Computed values

C$_{20}$H$_{16}$N$_{4}$O$_{16}$Yb$_{2}$ (#2); r2SCAN+rVV10; Yb 4f PDOS per atom integrated over occupied states: 13; band center ε_4f − E$_{VBM}$ of occupied Yb states: -1.81 eV; C 2p PDOS per atom integrated over occupied states: 2.4; band center ε_2p − E$_{VBM}$ of occupied C states: -5.30 eV; O 2p PDOS per atom integrated over occupied states: 4.8; band center ε_2p − E$_{VBM}$ of occupied O states: -3.83 eV
RbMnUS$_{3}$ (#63); r2SCAN+rVV10; Rb 4p PDOS per atom integrated over occupied states: 6.0; centre of gravity of the occupied Rb 4p states with respect to the Fermi energy: -12.03 eV; Mn 3d PDOS per atom integrated over occupied states: 5.4; centre of gravity of the occupied Mn 3d states with respect to the Fermi energy: -3.41 eV; U 6d PDOS per atom integrated over occupied states: 2.4; U 5f PDOS per atom integrated over occupied states: 3.0
Mg2In (P-62m); r2SCAN; In 5s PDOS per atom integrated over occupied states: 1.6; centre of gravity of the occupied In 5s states with respect to the Fermi energy: -5.75 eV; In 5p PDOS per atom integrated over occupied states: 3.5; centre of gravity of the occupied In 5p states with respect to the Fermi energy: -2.58 eV
Rb3PuBr6 (P21/c); r2SCAN+U; Rb 4p PDOS per atom integrated over occupied states: 6.0; band center ε_4p − E$_{VBM}$ of occupied Rb states: -10.07 eV; Pu 6d PDOS per atom integrated over occupied states: 1.9; Pu 5f PDOS per atom integrated over occupied states: 5.2; band center ε_5f − E$_{VBM}$ of occupied Pu states: -0.56 eV; Br 4p PDOS per atom integrated over occupied states: 5.5
CH$_{3}$CeO$_{7}$S (#76); r2SCAN+U; Ce 5d PDOS per atom integrated over occupied states: 1.0; band center ε_5d − E$_{VBM}$ of occupied Ce states: -5.96 eV; Ce 4f PDOS per atom integrated over occupied states: 1.1; band center ε_4f − E$_{VBM}$ of occupied Ce states: -0.18 eV; H 1s PDOS per atom integrated over occupied states: 0.5; band center ε_1s − E$_{VBM}$ of occupied H states: -8.20 eV
HgSnPo (#129); r2SCAN+rVV10; Hg 5d PDOS per atom integrated over occupied states: 10; centre of gravity of the occupied Hg 5d states with respect to the Fermi energy: -6.66 eV; Sn 5s PDOS per atom integrated over occupied states: 1.9; centre of gravity of the occupied Sn 5s states with respect to the Fermi energy: -6.66 eV; Sn 5p PDOS per atom integrated over occupied states: 2.1; centre of gravity of the occupied Sn 5p states with respect to the Fermi energy: -3.30 eV
RbK3Na2Br6 (No. 12); r2SCAN+rVV10; Rb 4p PDOS per atom integrated over occupied states: 6.0; band center ε_4p − E$_{VBM}$ of occupied Rb states: -8.61 eV; K 3p PDOS per atom integrated over occupied states: 6.0; band center ε_3p − E$_{VBM}$ of occupied K states: -11.54 eV; Br 4p PDOS per atom integrated over occupied states: 5.8; band center ε_4p − E$_{VBM}$ of occupied Br states: -0.60 eV
Cs$_{2}$KNp$_{3}$S$_{8}$ (#160); r2SCAN+rVV10; Cs 5p PDOS per atom integrated over occupied states: 6.0; band center ε_5p − E$_{VBM}$ of occupied Cs states: -8.15 eV; K 3p PDOS per atom integrated over occupied states: 6.0; band center ε_3p − E$_{VBM}$ of occupied K states: -13.96 eV; Np 6d PDOS per atom integrated over occupied states: 2.3; Np 5f PDOS per atom integrated over occupied states: 3.9